Calculated properties

PdCu2Sn2 [P-6m2] | SOGGA (remark: doubtful: it includes the strain energy of another functional's geometry) | formation energy: -0.17 eV/atom
Al6Cu3Ni2Co [Cmmm, no. 65] | PBEsol | formation energy: -0.45 eV/atom
AuNi2PtSc4 [R-3m, no. 166] | HSE06 (remark: doubtful: it includes the strain energy of another functional's geometry) | formation energy: -0.81 eV/atom
AuGaTe2 [I-42d] | LDA | formation energy: -0.04 eV/atom
SnZnRh4Sc2 [R-3m, no. 166] | PBEsol | formation energy: -0.87 eV/atom
Ti2CAs [P63/mmc, no. 194] | AM05 | formation energy: -0.98 eV/atom
SrPtH4 [Immm] | WC (remark: doubtful: it includes the strain energy of another functional's geometry) | formation energy: -0.56 eV/atom
WTa3B4 [Cm, no. 8] | RPA@r2SCAN | formation energy: -0.74 eV/atom
Ca2Ir3Rh [R-3m] | LDA (remark: doubtful: it includes the strain energy of another functional's geometry) | formation energy: -0.42 eV/atom
Co2MnFe6 [R-3, no. 148] | PET-OMat-S (machine-learned potential) | formation energy: 0.01 eV/atom
RaCa2As2 [P-3m1] | HSE06 | formation energy: -1.27 eV/atom
SnZr4Se10 [C2/m, no. 12] | optB88-vdW (remark: doubtful: it includes the strain energy of another functional's geometry) | formation energy: -1.22 eV/atom
ordered GeSe0.5Te0.5 [Pmc21, no. 26], 2D sheet, 1-layer slab | SCAN (remark: doubtful: it includes the strain energy of another functional's geometry) | formation energy: -0.01 eV/atom
Au4Pd4RuBa3 [P2, no. 3] | r2SCAN+rVV10 | formation energy: -0.42 eV/atom
SiSb2Te4 [R-3m, no. 166] | rev-vdW-DF2 | formation energy: -0.04 eV/atom
ordered Mg0.4Zn0.1Cd0.5Se0.8Te0.2 [Cm, no. 8] | r2SCAN (remark: doubtful: it includes the strain energy of another functional's geometry) | formation energy: -0.94 eV/atom
Ta2Al [I4/mcm] | PET-MAD-S 1.6 (machine-learned potential) | formation energy: -0.22 eV/atom [measured: Ta2Al (P42/mnm): formation enthalpy -34.2 kJ/mol (298 K, Knudsen effusion mass spectrometry)]
GaCu2BaS4 [I-42m, no. 121] | r2SCAN | formation energy: -1.00 eV/atom
InTi2S [R3m, no. 160] | r2SCAN (remark: doubtful: it includes the strain energy of another functional's geometry) | formation energy: -0.88 eV/atom
SnAg2SrS4 [I222, no. 23] | AM05 | formation energy: -0.72 eV/atom
AgLa2As [Cmcm, no. 63] | r2SCAN | formation energy: -0.96 eV/atom
Ni5SiSe2 [I4/mmm, no. 139] | SevenNet-0 (machine-learned potential) (remark: doubtful: it includes the strain energy of another functional's geometry) | formation energy: -0.38 eV/atom
IrRh5Pt4 [P4/mmm] | r2SCAN | formation energy: -0.03 eV/atom
IrV11 [Immm, no. 71] | SevenNet-0 (machine-learned potential) | formation energy: -0.17 eV/atom